At the r2SCAN level, BiIr2Y5 (I4/mcm, No. 140) shows a Fermi velocity of 2.36 10⁵ m/s. At the r2SCAN level, CCr2PrSi2 (P4/mmm, No. 123) (spin-unpolarized) shows a density of 6.09 g/cm³ and a states at Fermi level of 0.655 per eV per atom. At the r2SCAN+rVV10 level, AlSbTeZn (Pmn2_1, No. 31) shows a shear modulus of 28 GPa and a Young's modulus of 72 GPa. According to r2SCAN, N3O37W15 (C2/m, No. 12) has a formation energy of -2.11 eV/atom. According to G0W0@r2SCAN, Al2BeP4Si (I-4, No. 82) has a computed least direct gap by G0W0 with spin-orbit coupling of 2.29 eV and a computed excess of the least direct gap over the band gap by G0W0 with spin-orbit coupling of 0.00 eV. At the r2SCAN level, Ir2Te5 (P-1, No. 2) shows a magnetic moment of 0.00 μB/atom. According to r2SCAN, a (100)-oriented surface of CdLi2SiTe4 (I-4, No. 82) has an ionization potential of 5.46 eV. According to r2SCAN+rVV10, IK3O2 (P4/mmm, No. 123) has a density of 2.86 g/cm³, an energy above competing phases of 81 meV/atom and a cohesive energy of 3.03 eV/atom.